Zn$_{3}$RuCa$_{2}$ in R-3m, rhombohedral | DFT-r2SCAN | unscreened free-carrier plasma energy ħω_p: 3.30 eV | smallest principal Drude plasma energy ħω_p: 3.07 eV | energy of the lowest-lying plasmon: 4.80 eV | width of the transparency window above the plasmon: 0.00 eV | plasmonic quality factor −ε$_{1}$/ε$_{2}$ at 633 nm: 0.12 | solar absorptance of an opaque sample: 40 %
PtMoNb$_{6}$ in Pm-3, cubic | DFT-r2SCAN | unscreened free-carrier plasma energy ħω_p: 4.20 eV | energy of the lowest-lying plasmon: 15.28 eV | plasmonic quality factor −ε$_{1}$/ε$_{2}$ at 633 nm: 0.34 | solar absorptance of an opaque sample: 32 % | visible transmittance T$_{vis}$ at a film thickness of 10 nm: 14 % | average imaginary part of the interband relative permittivity (800–2500 nm): 69
Cu$_{3}$NiMg$_{4}$ in P4/mmm, tetragonal | DFT-r2SCAN | unscreened free-carrier plasma energy ħω_p: 7.46 eV | smallest principal Drude plasma energy ħω_p: 7.36 eV | energy of the lowest-lying plasmon: 13.75 eV | plasmonic quality factor −ε$_{1}$/ε$_{2}$ at 633 nm: 0.63 | solar absorptance of an opaque sample: 22 % | visible transmittance T$_{vis}$ at a film thickness of 10 nm: 21 %
AlGaPd$_{4}$La$_{2}$ in P-3m1, trigonal | DFT-r2SCAN | unscreened free-carrier plasma energy ħω_p: 4.83 eV | smallest principal Drude plasma energy ħω_p: 3.50 eV | energy of the lowest-lying plasmon: 11.97 eV | plasmonic quality factor −ε$_{1}$/ε$_{2}$ at 633 nm: 0.27 | solar absorptance of an opaque sample: 40 % | visible transmittance T$_{vis}$ at a film thickness of 10 nm: 44 %
PdCoNb$_{2}$ in P4/mmm, tetragonal | DFT-r2SCAN | unscreened free-carrier plasma energy ħω_p: 5.37 eV | smallest principal Drude plasma energy ħω_p: 4.58 eV | energy of the lowest-lying plasmon: 13.27 eV | plasmonic quality factor −ε$_{1}$/ε$_{2}$ at 633 nm: 0.31 | solar absorptance of an opaque sample: 35 % | visible transmittance T$_{vis}$ at a film thickness of 10 nm: 18 %
Hf2PdAu6 in C2/m | DFT-r2SCAN | unscreened free-carrier plasma energy ħω_p: 3.65 eV | smallest principal Drude plasma energy ħω_p: 2.90 eV | energy of the lowest-lying plasmon: 11.58 eV | solar absorptance of an opaque sample: 45 % | visible transmittance T$_{vis}$ at a film thickness of 10 nm: 26 % | width of the photon-energy range with hyperbolic dispersion: 0.00 eV
InZnAg$_{6}$Sr$_{2}$ in C2/m, monoclinic | DFT-r2SCAN | unscreened free-carrier plasma energy ħω_p: 4.13 eV | smallest principal Drude plasma energy ħω_p: 3.30 eV | energy of the lowest-lying plasmon: 8.00 eV | plasmonic quality factor −ε$_{1}$/ε$_{2}$ at 633 nm: 1.0 | solar absorptance of an opaque sample: 25 % | visible transmittance T$_{vis}$ at a film thickness of 10 nm: 37 %
Cu$_{2}$MgBaSi$_{2}$ in P-3m1, trigonal | DFT-r2SCAN | unscreened free-carrier plasma energy ħω_p: 4.58 eV | smallest principal Drude plasma energy ħω_p: 3.71 eV | energy of the lowest-lying plasmon: 12.38 eV | solar absorptance of an opaque sample: 50 % | visible transmittance T$_{vis}$ at a film thickness of 10 nm: 39 % | width of the photon-energy range with hyperbolic dispersion: 0.00 eV